First-principles data

When a Ga_Si-C_O pair in alpha-quartz silica (space group P3221, No. 154) is calculated with hybrid DFT (HSE06) (remark: C_O–Ga_Si(+3) can rearrange into a lower defect; C_O–Ga_Si(+3) may not be converged; C_O–Ga_Si can rearrange into a lower defect; the host may rearrange around C_O–Ga_Si(+3)), the complex binding energy for p-type limit, E_F = E_v (isolated defects minus complex) is 6.16 eV.
We ran r2SCAN+U on tetragonal La16Ni8O33 (space group I-4, No. 82) and found that its theoretical band gap in the semiconducting spin channel is 3.26 eV.
We ran hybrid DFT (HSE06) on Sb vacancy in InSb2S4Cl (space group C2/m) (site 4i at 0.45 0 0.22) (remark: further charges may be stable) and found that its (+3/+1) charge transition level above the VBM is 0.40 eV, its (+3/+1) charge transition level below the CBM is 1.80 eV, its (+1/-3) charge transition level above the VBM is 1.06 eV and its (+1/-3) charge transition level below the CBM is 1.14 eV.
We ran hybrid DFT (HSE06) on a Ga_Si-Bi_Si pair in diamond cubic silicon and found that its complex binding energy for (Bi_Si-Ga_Si)[0] formed from Bi_Si[+1] + Ga_Si[-1] (isolated defects minus complex) is 0.67 eV.
We ran DD-RSH-CAM on Li on Mg's site in MgSn2O5 (space group Cmcm) (remark: further charges may be stable) and found that its (+1/-1) charge transition level above the VBM is 2.57 eV and its (+1/-1) charge transition level below the CBM is 2.65 eV.
When the (0 0 1) surface plane of botallackite (copper oxychloride) (terminated by Cl over H) is calculated with r2SCAN+rVV10, the atom-projected moment m of the Cu atoms closest to the surface is 0.69 μ_B.
When an In_As center in triclinic In3AsSe6 (space group P-1, No. 2) (at the allowed chemical potentials that minimize its formation energy) is calculated with r2SCAN+rVV10 with HSE06 band edges (remark: further charges may be stable), the defect formation energy of the 0 charge state for E_F at the valence band edge is 0.19 eV, the defect formation energy of the -1 charge state for E_F at the valence band edge is 1.82 eV and the defect formation energy of the -2 charge state for E_F at the valence band edge is 3.34 eV.
When a N_i center in tungstenite (tungsten disulfide) (space group P63/mmc, No. 194) is calculated with r2SCAN+rVV10 with HSE06 band edges, the number of unpaired electrons in the 0 charge state is 1 and the number of unpaired electrons in the -1 charge state is 0.00.
When a Va_O center in tetragonal Sr2RhTaO6 (space group I4/m, No. 87) (8h site at (0.22, 0.29, 0)) is calculated with r2SCAN with HSE06 band edges (remark: further charges may be stable), the (+2/+1) charge transition level above the VBM is 0.69 eV, the (+2/+1) charge transition level below the CBM is 2.33 eV, the (+1/0) charge transition level above the VBM is 1.38 eV and the (+1/0) charge transition level below the CBM is 1.64 eV.
When a Va_O center in spurrite Ca5Si2O8(CO3) (4e site (0.03, 0.15, 0.62)) is calculated with r2SCAN with HSE06 band edges (remark: further charges may be stable), the number of unpaired electrons in the +2 charge state is 0.00, the number of unpaired electrons in the +1 charge state is 1 and the number of unpaired electrons in the 0 charge state is 0.00.
We ran r2SCAN+rVV10 on Mn2SnS6 (space group C2/m) and found that its E_vac − E_CBM (monolayer) is 5.39 eV, its vertical distance between the top and bottom atoms of a layer is 2.86 Å, its repeat distance per layer in the bulk is 5.73 Å and its min. interlayer contact length is 3.58 Å.
When a (0 1 0)-oriented monoclinic Ba4Si3Br2 surface (space group P21/c, No. 14) (terminated by Ba over Ba and Ba) is calculated with r2SCAN+rVV10, the mean of the two principal surface stresses (tension positive) is 0.4 N/m.